Computed values

IrLa2Ru in I4/mmm, No. 139 by r2SCAN+rVV10 → net magnetic moment 0.00 μB/atom